DFT results

formula	space group	case	functional	remark	result
CCH2CH2CCCHCHC* dissociation to CCHCH2CCCHCHC* + H* at the (0001) surface of ruthenium	-	-	r2SCAN+rVV10//rev-vdW-DF2	the same calculation in rev-vdW-DF2 missed its lab check	activation energy (Ea) relative to the adsorbed reactant state 0.46 eV
anatase-type TiO2–GeO2 superlattice with (001) stacking	-	1 and 1 cation planes in turn, stress-free, space group I-4m2	HSE06 on r2SCAN+rVV10 geometries	not checked against measurements	calculated energy gap 4.06 eV
the gas-phase dissociative electron attachment e⁻ + YMe3 → YMe2 + CH3⁻	-	-	PBE0-D3(BJ)//ωB97X-D3(BJ)	not checked against measurements	thermochemical onset at 0 K 2.76 eV
a free-standing (010) film of 6 cation layers cut from polar orthorhombic (Pca21) Hf0.5Zr0.5O2	-	polar axis c, Hf and Zr in alternate planes, bare	one-shot HSE06 on r2SCAN+rVV10 orbitals and geometries	not checked against measurements; the k-mesh can miss a band edge	two-surface average ionization energy (IE) 8.14 eV; E_vac − E_CBM averaged over both faces 2.78 eV; calculated energy gap (counting any surface states) 5.36 eV
Mo(110), with half a layer of O in threefold hollows (2×1)	-	reaction Ti(NMe2)4 → Ti(NMe2)3* + NMe2* (dissociative adsorption), 1.12 nm² cell	r2SCAN+rVV10	-	ZPE contribution to the surface reaction barrier Ea, referenced to the adsorbed reactant -0.02 eV; zero-point correction to ETS, with the separated reactants as the zero of energy 0.02 eV; zero-point vibrational contribution to ΔE_ads in the pre-reaction state 0.03 eV; zero-point energy correction to the reaction energy from the separated reactants to the product 0.02 eV
amorphous phase of In-Ga-Zn-O with 4:1:1 cation stoichiometry	-	Ga atom (bonded to 5 O at 1.85 to 2.07 Å) (the lower in coupling of 2 such), defect-free, quenched sample 2	LAK on r2SCAN geometries	such values missed their lab check; a learned potential made the glass	⁷¹Ga quadrupolar coupling constant C_Q -12.3 MHz
Si (Fd-3m) with Al on 1.85% of the Si sites (9.2×10²⁰ cm⁻³)	-	periodic array of neutral dopants, at the undoped r2SCAN lattice, no spin-orbit coupling	TASK on r2SCAN geometries	not checked against measurements	doping-induced shift of the lowest sublevel of the split valence band edge -0.678 eV; SW of the lowest VBM sublevel 9 %; energy shift upon doping of the second-lowest component of the split valence band maximum 0.176 eV; spectral weight of the second-lowest sublevel of the split valence band edge 90 %
IGZO (InGaZnO4)	P2/m, No. 10	Sn_Ga–Li_Zn complex, Ga and Zn ordered in rows, charge 0	r²SCAN	such values missed their lab check, which had only other elements	Ga 2p binding energy shift relative to defect-free bulk in the initial-state approximation (single atom 2.8 Å from the defect centre) 0.14 eV; Ga 2p binding energy shift relative to defect-free bulk in the initial-state approximation (single atom 2.9 Å from the defect centre) -0.10 eV; initial-state Zn 2p core-level binding-energy shift relative to the perfect crystal (single atom 2.9 Å from the defect center, lower value of the 2 inequivalent sites at that distance) -0.08 eV; initial-state Zn 2p core-level shift (CLS, binding-energy scale) from pristine bulk for one atom in the shell 2.9 Å from the defect center, higher in value of the shell's 2 site classes 0.16 eV; Zn 2p binding energy shift relative to defect-free bulk in the initial-state approximation (single atom 4.3 Å from the defect centre) -0.12 eV; Ga 2p binding energy shift relative to defect-free bulk in the initial-state approximation (single atom 4.3 Å from the defect centre) -0.17 eV
amorphous In-Ga-Zn oxide (In:Ga:Zn = 5:1:6)	-	O atom (bonded to 2 In and 1 Zn; 2.70 Å from the defect) at an O vacancy holding one H (charge +1; as H on metal; the missing O was bonded to 1 In, 1 Ga and 1 Zn; nearest metals Ga at 1.8 Å, Zn at 2.0 Å, In at 2.5 Å, Zn at 3.3 Å and In at 3.8 Å)	r²SCAN	such values missed their lab check; a learned potential made the glass	¹⁷O QCC (C_Q) 5.46 MHz; quadrupolar asymmetry 0.28
Si(100)-(2×1):F with one F per dimer Si atom	-	one impact of a neutral 25 eV Ar atom, incident along the normal, aimed at a point 0.1 Å from the highest Si atom, on a line that passes 0.59 Å from F 1.5 Å above the top and 0.10 Å from Si at the top, slab at 0 K, depths below the host's highest atom, negative above it	r2SCAN molecular dynamics	one trajectory, not a mean	instantaneous penetration depth of the projectile at 42.2 fs -1.65 Å; instantaneous penetration depth of the projectile at 61.6 fs -1.13 Å; instantaneous penetration depth of the projectile at 103.5 fs -0.95 Å; instantaneous penetration depth of the projectile at 146.3 fs -1.35 Å; instantaneous penetration depth of the projectile at 215.3 fs -2.59 Å; instantaneous penetration depth of the projectile at 247.4 fs -3.21 Å
amorphous Al2O3 surface bearing 7.2 OH groups per nm²	-	Mo(CO)6 adsorbed on a full inhibitor layer of ethanethiol (bound by EtSH + OH* → C2H5S* + H2O; 4.5 per nm²), 1.11 nm² cell	r2SCAN+rVV10	not checked against measurements; one patch of a glass that a learned potential made; the slab has a lower form	molecular E_ads, negative for exothermic adsorption -0.48 eV
hydroxylated monoclinic HfO2(-111) with terminal and bridging OH densities of 2.3 and 2.3 nm⁻² respectively	-	band of the bend of OH bonded to two Hf (the higher in wavenumber of 2 such; one mode per cell) at the reacting site before the step OH* + aniline → NHPh* + H2O, 1.3 nm² cell	r2SCAN+rVV10	not checked against measurements	surface-normal component of the infrared intensity per cell 0.4 km/mol
the gas-phase silylation Ni(CH2CHCH2)Cp + SiH4 → Ni(CH2CHCH2)(SiH3) + CpH	-	-	PW6B95-D3(BJ)//ωB97X-D3(BJ)	not checked against measurements; the saddle lies below the separated products; part of the path wasn't followed, so the barrier may be higher	enthalpy of activation at 298 K (singlet pathway, from separated reactants) 112.7 kJ/mol
amorphous Si3N4 with 4.3 NH2 and 4.3 NH per nm²	-	reaction [C4H7O2]* + HfCp(NMe2)3 → NMe2* + [C4H7O2]Hf(C5H5)(NMe2)2 (HfCp(NMe2)3 = (cyclopentadienyl)tris(dimethylamido)hafnium) at a full inhibitor layer of butanoic acid (bound by nPrCOOH + NH2* → C4H7O2* + NH3; 4.3 per nm²), 1.16 nm² cell	ωB97M-V//r2SCAN+rVV10	not checked against measurements; from a constrained structure, not a true saddle; its edge-sharing tetrahedra may be unusually reactive; one patch of a glass that a learned potential made; the slab has a lower form	energy of the transition state with respect to the separated reactants 5.46 eV; energy barrier with respect to the adsorbed state 6.48 eV
cobalt (Co)	Fm-3m, No. 225	hydrogen diffusing interstitially, ferromagnetic, no tunneling	r2SCAN + harmonic transition-state theory on rescaled RPBE geometries and vibrations	the same calculation in RPBE missed its lab check on activation energies; this functional tends to overestimate metals' moments	log10 of the diffusion coefficient in m²/s at 100 °C -14.6; log10 of the diffusion coefficient in m²/s at 400 °C -10.8; log10 of the diffusion coefficient in m²/s at 800 °C -9.1; diffusion Ea (local Arrhenius slope, 400 °C) 0.62 eV; log10 D0 (D0 in m²/s, T = 400 °C) -6.2
the reaction AlH(N(CH3)2)* → Al(N(CH3)2)* + H* on Al-terminated RuAl(100)	-	-	rev-vdW-DF2	this method missed its lab check	activation energy (Ea) relative to the adsorbed reactant state 0.93 eV
methylated amorphous SiO2 with 2.8 Si-CH3/nm² and 1.4 OH/nm² (model of SiOCH)	-	reaction aniline → NHPh* + H* (by N-H scission, opening one of the surface's Si-O bonds), 1.45 nm² cell, gas at 10 Pa	transition-state theory on optB88-vdW//r2SCAN+rVV10	r2SCAN+rVV10 missed its lab check on sticking probabilities; one patch of a glass that a learned potential made; the product can fall back, so it assumes a further step that takes 1 s; the slab may have a lower form	log10 of the net rate per site in s⁻¹ at 150 °C, for this reaction in the absence of competing ones -8.2; log10 of the net rate per site in s⁻¹ at 250 °C, for this reaction in the absence of competing ones -9.2; log10 of the net rate per site in s⁻¹ at 350 °C, for this reaction in the absence of competing ones -9.9; log10 of the net rate per site in s⁻¹ at 450 °C, for this reaction in the absence of competing ones -10.4
Cl_1 on clean AlN(10-10)	-	-	transition-state theory on HSE06//r2SCAN+rVV10 with r2SCAN+rVV10's prefactor	the same calculation in r2SCAN+rVV10 missed its lab check on barriers	k_hop,2 per path, second-easiest direction (T = 25 °C) 1.2e-17 s⁻¹; k_hop,2 per path, second-easiest direction (T = 100 °C) 1.1e-11 s⁻¹; k_hop,2 per path, second-easiest direction (T = 250 °C) 6.7e-05 s⁻¹; k_hop,2 per path, second-easiest direction (T = 400 °C) 0.39 s⁻¹
gas-phase dissociative ionization e⁻ + AlMe2(OEt) → AlMe2 + OEt⁺ (rearranged) + 2 e⁻	-	-	r2SCAN-D4//ωB97X-D3(BJ)	not checked against measurements	thermochemical onset at 0 K 11.13 eV
amorphous phase of In-Ga-Zn-O with 1:3:6 cation stoichiometry	-	O atom (bonded to 1 In, 1 Ga and 1 Zn; 3.43 Å from the defect) at interstitial H (charge -1; as H on metal; nearest metals Ga at 1.6 Å, In at 2.4 Å, Zn at 2.9 Å, Ga at 2.9 Å and Ga at 3.0 Å)	r²SCAN	not checked against measurements; a learned potential made the glass; usually not the lowest form at this charge; without the cell's charged background, about 0.2 eV higher per unit of positive charge; with the core hole its sign may differ	initial-state ΔBE(O 1s) vs. the O mean in the defect-free film -0.02 eV; initial-state contribution to the O 1s binding energy shift, referenced to the same atom with no defect present -0.01 eV
intermetallic LiRhAl2	Fm-3m, No. 225	averaged over orientations, single crystal with fully diffuse surfaces	RPBE + a Boltzmann size-effect model	not checked against measurements; its bulk resistivity comes from a calculation that missed its lab check	ρ_film (5 nm, 295 K) 17.4 uOhm cm; ρ_film (10 nm, 295 K) 13.4 uOhm cm; ρ_film (20 nm, 295 K) 11.2 uOhm cm; ρ_film (50 nm, 295 K) 9.98 uOhm cm
Ge(111) surface with H termination	-	reaction GeH3(g) + H* → GeH4(g) (abstraction by a radical) at a surface Ge atom, 1.25 nm² cell	RPBE//r2SCAN+rVV10	not checked against measurements	adsorption energy before reaction (negative if bound) 0.11 eV; energy change on going from the separated reactants to the separated products -0.66 eV; ΔE_rxn from the separated reactants to the adsorbed products, prior to desorption -0.57 eV; product desorption energy -0.09 eV
amorphous MoO3 slab with a surface OH density of 4.1 per nm², modeling the native oxide on molybdenum	-	reaction [C2H3O2]* + Ru(tmm)(CO)3 → [C2H3O2]Ru(tmm)(CO)2* + CO (Ru(tmm)(CO)3 = tricarbonyl(trimethylenemethane)ruthenium) at a full inhibitor layer of acetic acid (bound by AcOH + OH* → C2H3O2* + H2O; 4.1 per nm²), 1.46 nm² cell	rev-vdW-DF2//r2SCAN+rVV10	not checked against measurements; a structure isn't fully relaxed; from a constrained structure, not a true saddle; one patch of a glass that a learned potential made; the reference layer relaxed to a lower form	energy of the transition state with respect to the separated reactants 1.36 eV; energy barrier with respect to the adsorbed state 1.83 eV
pre-reactive complex for gas-phase ligand exchange between MoO2F2 and Al(C2H5)3 to form MoO2(C2H5)F and Al(C2H5)2F	-	singlet	ωB97X-D3(BJ)	-	Al-F internuclear distance for the bond formed in going from reactants to products 3.59 Å; Mayer bond order for the aluminum–fluorine bond established in the course of the reaction 0.00